dissociative electron capture by gaseous PF₂Cl to give PF₂ + Cl⁻ / B2GP-PLYP-D3(BJ)//ωB97X-D3(BJ) (remark: not checked against measurements) / thermochemical threshold energy at 0 K 0.07 eV
H/Si(111) at a coverage of one H on every top-layer Si atom, etch step (*Si)GeH2F + H2O(g) → *SiH + GeH2F(OH)(g) (H2O breaking the last Ge-Si back bond), 1.15 nm² slab model / r2SCAN+rVV10 (remark: its k-points omit Γ, so the gap may be too wide) / theoretical gap of the thin slab with its surface states (before the step) 1.43 eV / theoretical gap of the thin slab with its surface states (at the transition state) 1.42 eV / theoretical gap of the thin slab with its surface states (after the step, with any gaseous product gone) 1.43 eV
the reaction Si2Cl6* → SiCl2SiCl3* + Cl* on Si-terminated tetragonal MoSi2(112) precovered with 9.7 O per nm², 1.24 nm² cell / harmonic transition-state theory on r2SCAN+rVV10//rev-vdW-DF2 (remark: the same calculation in rev-vdW-DF2 missed its lab check on clean surfaces' barriers; the layer has a lower arrangement that the search missed; the surface itself rearranges; counts from the reactant's rearranged layer; the search may have missed a lower arrangement of the layer; may include a further rebuilding of the surface; the barrier may be too low, as DFT didn't follow the whole path) / log10 of the reaction probability per collision from the gas (300 °C, if the layer doesn't block it) -8.7
tungsten monocarbide (WC) (space group #187), isolated 0.43 nm thick (0001) slab, 3 atomic planes, both outermost planes W, [11-20] transport at 300 K / r2SCAN (remark: not checked against measurements) / ballistic conductance per width (Fermi level shifted by -0.2 eV) 2.78 G₀/nm / ballistic conductance per width (Fermi level shifted by -0.1 eV) 2.75 G₀/nm / ballistic conductance per width (Fermi level shifted by +0.1 eV) 2.89 G₀/nm / ballistic conductance per width (Fermi level shifted by +0.2 eV) 4.53 G₀/nm
reaction Hf(MeCp)(NH2)* → Hf(MeCp)(NH)* + H* on Hf/N-terminated HfN(100) / rev-vdW-DF2 (remark: the barrier may be too low, as DFT didn't follow the whole path) / N-H distance in the transition state (breaking bond) 1.40 Å / magnitude of the transition state's imaginary frequency (rigid slab) 1321 cm-1 / net Bader charge on the adsorbate in the transition state -0.31 e / zero-point correction to the forward barrier -0.15 eV
La₃Li₄Ge₄ (space group #71), crystal structure from r²SCAN, cell edges a, b, c in order of increasing length / r2SCAN + spin-orbit coupling + Boltzmann transport with a constant relaxation time (remark: the same calculation in r2SCAN missed its lab check on Hall coefficients for a constant mean free path; so anisotropic that a polycrystal's value can lie far from the mean) / ordinary weak-field Hall coefficient at 295 K (negative if electron-like) (field along a) -2.28 ×10⁻¹⁰ m³/C / ordinary weak-field Hall coefficient at 295 K (negative if electron-like) (field along b) 8.09 ×10⁻¹⁰ m³/C / ordinary weak-field Hall coefficient at 295 K (negative if electron-like) (field along c) 16.0 ×10⁻¹⁰ m³/C / ordinary weak-field Hall coefficient at 295 K (negative if electron-like) (averaged over directions) 7.26 ×10⁻¹⁰ m³/C
amorphous In-Ga-Zn oxide (In:Ga:Zn = 5:1:3), O atom (bonded to 1 In, 1 Ga and 1 Zn; 2.45 Å from the defect) at interstitial H (charge -1; as H on metal; nearest metals In at 2.0 Å, In at 2.1 Å, In at 2.3 Å, Zn at 2.8 Å and Ga at 3.4 Å) / r2SCAN (remark: not checked against measurements; a learned potential made the glass; usually not the lowest form at this charge; without the cell's charged background, about 0.2 eV higher per unit of positive charge; with the core hole its sign may differ) / initial-state O 1s binding-energy shift (relative to its element's mean in the defect-free film) 0.09 eV / initial-state O 1s binding-energy shift (relative to the same atom without the defect) 0.17 eV
AlFI* dissociation to AlF* + I* on the IrAl(110) surface exposing both Al and Ir / r2SCAN+rVV10//rev-vdW-DF2 (remark: the same calculation in rev-vdW-DF2 missed its lab check; DFT didn't follow the whole path) / activation barrier from the adsorbed reactant 0.09 eV
GaMe3 adsorbed on bare NiSi(010), in the setting Pnma, whose b is the shortest axis, not dissociated, surface concentration 0.89E14 cm-2 / rev-vdW-DF2 (remark: may include a relaxation of the slab itself; the thin slab distorts; the surface is metastable, as it has a lower form; at best metastable, as a reacted form is lower in r2SCAN+rVV10) / shortest bond from adsorbate Ga to surface Ni 2.52 Å
atomic Cl adsorbate on the TaSi₂(10-12) surface with Si termination / optB88-vdW//rev-vdW-DF2 (remark: the same calculation in rev-vdW-DF2 missed its lab check) / adsorption energy (negative if bound) -3.57 eV / formation energy (against HCl(g) and H2(g)) -1.37 eV
beta-gallium sesquioxide, Sc_Ga, charge 0, on the Ga site with 6 O at 1.94 to 2.07 Å, atom: O with 3 Ga at 1.86 to 2.07 Å and 1 Sc at 2.13 Å, 2.1 Å from the defect / r2SCAN ΔSCF (remark: such values missed their lab check) / core-level O 1s binding-energy shift (relative to the same site in the perfect crystal) -0.18 eV / core-level O 1s binding-energy shift (relative to the mean over O's sites in the perfect crystal) -0.08 eV / initial-state part of the O 1s shift (relative to the same site in the perfect crystal) -0.23 eV / final-state (screening) part of the O 1s shift (relative to the same site in the perfect crystal) 0.05 eV
sapphire (aluminum(III) oxide), Li_Al, charge state -2, free-carrier scattering neglected, defect concentration 1 × 10²⁰ cm⁻³, T = 300 K, RTA / r2SCAN + T-matrix and Boltzmann transport (remark: this method missed its lab check on dopants that give free carriers; the defect's scattering is probably a little low) / phonon frequency (below which 50% of the heat is carried) 4.5 THz / phonon mean free path (below which 50% of the heat is carried) 62 nm
an adatom of Al on free-standing monolayer 1T-ZrS2 / rev-vdW-DF2 (remark: such values missed their lab check) / transition level above valence band (+2/+1) 0.31 eV / transition level below conduction band (+2/+1) 0.83 eV / transition level relative to the vacuum level (+2/+1) -6.28 eV
amorphous In-Ga-O with In:Ga = 3:1, O atom (bonded to 3 In; 3.41 Å from the defect) at interstitial H (charge -1; as a hydroxyl; nearest metals In at 2.5 Å, In at 2.7 Å, In at 2.7 Å, In at 2.7 Å and In at 2.8 Å) / r2SCAN (remark: such values missed their lab check; a learned potential made the glass; it may ionize in a larger cell; metals trap two of the electrons, and in HSE06 such forms are almost never as stable as charge +1) / quadrupole coupling C_Q of ¹⁷O 6.56 MHz / field-gradient asymmetry η 0.52
gas-phase dissociative electron attachment e⁻ + ZnEt(NHMe) → Zn(NHMe) + C2H5⁻ / B2GP-PLYP-D3(BJ)//ωB97X-D3(BJ) (remark: not checked against measurements) / thermochemical threshold energy at 0 K 3.25 eV
gaseous P(CF3)3, name: tris(trifluoromethyl)phosphine / ωB97M-V//ωB97X-D3(BJ) / P 3p share of the extra electron's orbital in the relaxed anion 41 % / C 2p share of the extra electron's orbital in the relaxed anion 16 % / C 2s share of the extra electron's orbital in the relaxed anion 15 % / F 2p share of the extra electron's orbital in the relaxed anion 11 % / P 3s share of the extra electron's orbital in the relaxed anion 7 % / share of the extra electron's orbital in the relaxed anion that lies outside the free atoms' occupied shells 9 %
Si–Si bond cleavage in the silicon cluster model Si(OH)₃-SiH₃ by HF₂⁻ in the presence of NH₄⁺ in aqueous solution, 3 additional explicit water molecules, 1 M preassociated etchant, associative pathway / ωB97M-V/C-PCM//B3LYP-D4 (remark: this method missed its lab check) / Gibbs energy of the reactant complex relative to the separated reactants (25 °C) 11.0 kJ/mol / Gibbs energy of the first transition state relative to the separated reactants (Si-F forms, 25 °C) 47.9 kJ/mol / Gibbs energy of the first intermediate relative to the separated reactants (adduct, 25 °C) 26.1 kJ/mol / Gibbs energy of the second transition state relative to the separated reactants (Si-Si breaks, 25 °C) 60.5 kJ/mol / Gibbs energy of the second intermediate relative to the separated reactants (with the bond broken and a new group on the center, 25 °C) 47.3 kJ/mol / Gibbs energy of the third transition state relative to the separated reactants (Si-F forms and H transfer, 25 °C) 83.0 kJ/mol
uncovered (0001) face of ruthenium, surface Ru atom (bonded to 9 Ru, and to Cl of the adsorbate; level with the adsorbate-free surface's top heavy atom; one of 6 alike) beside the adsorbed product of the step TiCl3* → TiCl2* + Cl* (earlier: TiCl4 dissociates at its bond to Cl), coverage 0.99 × 10¹⁴ cm⁻² / PBEsol ΔSCF on r2SCAN+rVV10 geometries (remark: its lab check passed, but had no case like this; the product may have lower forms) / core-level Ru 3d5/2 binding energy (from the Fermi level, calibrated to one measured line) 279.77 eV / core-level Ru 3d5/2 binding-energy shift (relative to the substrate's own line) -0.23 eV
amorphous InGaZnO₄ cooled from the melt at 270 K/ps, O atom (neighbours Ga at 1.86 Å (which has 4 O), In at 2.04 Å (3 O), Zn at 2.06 Å (4 O); 2.55 Å from the defect) at an O vacancy holding one H (charge 0; as H on metal; the missing O was bonded to 2 In, 1 Ga and 1 Zn; nearest metals Ga at 1.8 Å, Zn at 1.8 Å, In at 2.3 Å, In at 3.5 Å and In at 3.6 Å) / HSE06 on r2SCAN geometries (remark: not checked against measurements; a learned potential made the glass; this form is never the stable one in HSE06) / isotropic ¹⁷O hyperfine coupling -44.1 MHz / principal ¹⁷O hyperfine value (smallest in size) -25.9 MHz / principal ¹⁷O hyperfine value (middle in size) -26.5 MHz / principal ¹⁷O hyperfine value (largest in size) -79.9 MHz
the gas-phase reaction [RhCl(cod)]2 → 2 RhCl(cod), cod: 1,5-cyclooctadiene / a collision-limit estimate on ωB97M(2)//PBE0-D3(BJ) (remark: not checked against measurements) / log10 of an upper bound on the high-pressure rate constant in s⁻¹ (200 °C) -7.9 / log10 of an upper bound on the high-pressure rate constant in s⁻¹ (300 °C) -2.9 / log10 of an upper bound on the high-pressure rate constant in s⁻¹ (400 °C) 0.6
the gas-phase dissociative ionization e⁻ + Rh(acac)3 → Rh(acac)2⁺ + acac + 2 e⁻, acac: acetylacetonato / r2SCAN-D4//ωB97X-D3(BJ) (remark: not checked against measurements; a ground state's spin is unsure) / thermochemical threshold energy at 0 K 10.33 eV
CH3CH2CH2CH adsorbed on Al/Sc-terminated Al3Sc(111) / optB88-vdW//rev-vdW-DF2 (remark: the same calculation in rev-vdW-DF2 missed its lab check) / formation energy (against CH4(g) and H2(g)) 2.09 eV
V_W vacancy in freestanding 1L-WSe₂ (2H phase) at biaxial strain ε = +4% (tensile) / dielectric-dependent range-separated hybrid r2SCAN (remark: such values missed their lab check) / transition level above valence band (-1/-2) 1.98 eV / transition level below conduction band (-1/-2) -0.02 eV / transition level relative to the vacuum level (-1/-2) -3.87 eV
gas-phase dissociative ionization e⁻ + Se(NMe2)(OH) → Se(NMe2) + OH⁺ + 2 e⁻ / PBE0-D3(BJ)//ωB97X-D3(BJ) (remark: not checked against measurements) / thermochemical threshold energy at 0 K 15.44 eV